Computed values

RPBE//rev-vdW-DF2 run on atomic O adsorbed on Ru(0001) precovered with 1.3 chd per nm², 1.59 nm² cell, chd: 1,3-cyclohexadiene (remark: the same calculation in rev-vdW-DF2 missed its lab check on clean surfaces; the search may have missed a lower arrangement of the layer) finished: formation energy (against H2O(g) and H2(g)) = -0.19 eV
r2SCAN+rVV10//rev-vdW-DF2 run on CH adsorbed on Mo(110) precovered with 10.7 O per nm², 1.12 nm² cell (remark: the same calculation in rev-vdW-DF2 missed its lab check on clean surfaces; the layer has a lower arrangement that the search missed) finished: formation energy (against CH4(g) and H2(g)) = 0.67 eV, change in adsorption energy from the clean surface (positive if weaker) = 0.52 eV